DFT results

TaLi₂O₂ (space group P-3m1, trigonal) / GGA-PBE / density of states within about 0.4 eV of the Fermi level: 0.163 states/eV per atom
PtSnSe₄ (space group P2/m, monoclinic), As dopant on a Se site (As_Se) (next to 1 Pt and 2 Sn), 1 in 16 / GGA-PBEsol / density of states within about 0.4 eV of the Fermi level: 0.240 states/eV per atom
PdNi₃Fe₄B₈ (space group Cm, monoclinic) / GGA-PBE (remark: doubtful) / density of states within about 0.4 eV of the Fermi level: 0.464 states/eV per atom
AuCu2Sn3 (space group P-1), neutral N interstitial, 24-atom cell / GGA-PBE / density of states within about 0.4 eV of the Fermi level: 0.347 states/eV per atom
AlZr₂HfC₄ (space group Pmmm, orthorhombic), Nb dopant on a Zr site (Nb_Zr), 25% Nb / r²SCAN / density of states within about 0.4 eV of the Fermi level: 0.271 states/eV per atom
ordered W₀.₅Mo₀.₅Al₅ (space group P312, trigonal) / LAK / density of states within about 0.4 eV of the Fermi level: 0.176 states/eV per atom
LiInO (space group P4/mmm, tetragonal), under -1.5% of biaxial strain in the (001) plane (on the ordered crystal's own axes) / SCAN / density of states within about 0.4 eV of the Fermi level: 0.149 states/eV per atom
MoReS3Te (space group P3m1), Cl substituting for S (site 3 of 3), 16.7% Cl / DFT-LDA / density of states within about 0.4 eV of the Fermi level: 0.470 states/eV per atom
TaNb2VC3 (space group R3m) / GGA-PBEsol / density of states within about 0.4 eV of the Fermi level: 0.434 states/eV per atom
Hf₂SSe₂Te (space group P3m1, trigonal), As dopant on a S site (As_S), 1 in 4 / r2SCAN+D3(BJ) / density of states within about 0.4 eV of the Fermi level: 0.186 states/eV per atom
TiHfN (space group Cmmm, orthorhombic), Fe dopant on a Ti site (Fe_Ti), 1 in 8 / GGA-PBEsol / density of states within about 0.4 eV of the Fermi level: 0.547 states/eV per atom / spin polarisation near the Fermi level: 2.39 % / net spin moment of the cell: 1.506 μB / largest spin moment on one atom: 1.343 μB
C₃Si₇ (space group Imm2, orthorhombic) / GGA-PBEsol / density of states within about 0.4 eV of the Fermi level: 0.186 states/eV per atom
Cd2TeSe (space group P4/mmm) / GGA-PBE (remark: doubtful) / density of states within about 0.4 eV of the Fermi level: 0.256 states/eV per atom
GeGa₂Sb₂Te₇ (space group P3m1, trigonal), neutral Sb vacancy defect (v_Sb) (site 2 of 2), 36-atom cell / r2SCAN+rVV10 (remark: doubtful: the average over energy may be far from the value at the Fermi level itself, and can even change the other way) / density of states within about 0.4 eV of the Fermi level: 0.290 states/eV per atom
GaTi₃O₆ (space group R3, rhombohedral) / GGA-PBEsol / density of states within about 0.4 eV of the Fermi level: 0.588 states/eV per atom / spin polarisation near the Fermi level: 4.84 % / largest spin moment on one atom: 0.178 μB / energy of mixing from Ga2O3 and Ti2O3 in the R-3c structure: 78.86 meV/atom
antifluorite SnMg₂, Bi dopant on a Sn site (Bi_Sn), 1 in 8 / GGA-PBEsol / density of states within about 0.4 eV of the Fermi level: 0.150 states/eV per atom